Computed values

Formula  Space group  System  Functional  Hole mobility calculated with full matrix elements [cm2/V·s]
Cd4 S2 Se1 Te1  I4̄2m  -  full matrix elements in PBEsol, on HSE06's bands  71
Ag1 Se1  Pa3̄  carriers: holes  full matrix elements in PBEsol, on HSE06's bands  3
LiAl3SnSb2  Imm2  carriers: holes  full matrix elements in PBEsol, on HSE06's bands  680
Be1 Ge1 N2  I4̄2d  carriers: holes  full matrix elements in PBEsol, on HSE06's bands  130
WSeS  P-6m2  carriers: holes  full matrix elements in PBEsol, on HSE06's bands  800
W4Te2Se3S3  R3m  carriers: holes  full matrix elements in PBEsol, on HSE06's bands  200
zircon TbVO₄  -  -  full matrix elements in PBEsol, on HSE06's bands  2
B3 BeTe  -  -  full matrix elements in PBEsol, on HSE06's bands  520
MgCd3Te4  P-43m  -  full matrix elements in PBEsol, on HSE06's bands  76
MgBe4Te4S  P3m1  carriers: holes  full matrix elements in PBEsol, on HSE06's bands  220
As1 Ga1 Se1 Si1  P6̄m2  -  full matrix elements in PBEsol, on HSE06's bands  310